Computed values

With r2SCAN+rVV10, we obtain for a Cs(110)/La2Hf2O7(110) stack (remark: this method failed a lab check: work of separation) an interface separation energy of 0.345 J/m2.
Calculations on the Ta3Co/HfO2 interface with DFT-r2SCAN (remark: a learned potential made the glass) yield an electrode work function (WF) after interface cleavage of 4.00 eV and a work of separation with slabs frozen at the interface geometry of 3.31 J/m2.